{"compound": "oxygen vacancy with incorporated nitrogen near the interface between amorphous HfO₂ and the amorphous In₂O₃ beneath it", "system": "z = 5.4 Å into amorphous HfO₂, with z = 0 at interface 1", "method": "HISS", "remark": "one site in one model; shallow levels aren't counted; the passivant doesn't stay bonded at the defect; the defect moves or rebonds away from this site; a nearby site is lower; a lower state of another sort isn't counted; includes a wider rearrangement of the stack; a more oxidized form may be more stable", "stable charge with the Fermi level at the VBM of amorphous In2O3 [e]": 5}